Computed values

Calculations on Cl6GdNaRb2 [P4/mnc] with r²SCAN+rVV10 yield a cell volume per atom of 29.2 Å3/atom.
With r²SCAN+U, we obtain for Ba2O6PdW [Fm-3m] a cell volume per atom of 14.1 Å3/atom.
With r²SCAN+rVV10, we obtain for CsNbBr3 [P-6m2] a maximum local magnetic moment of 1.58 μ_B, a saturation magnetization of 0.00 T and an E(lowest non-FM order) − E(FM) of -186 meV per magnetic atom.
Calculations on CrLi2O3 [P-1] with r²SCAN+U (remark: the magnetic order is undecided) yield a maximum local magnetic moment of 1.57 μ_B, a saturation magnetization of 0.13 T and an E(lowest non-FM order) − E(FM) of -24 meV per magnetic atom.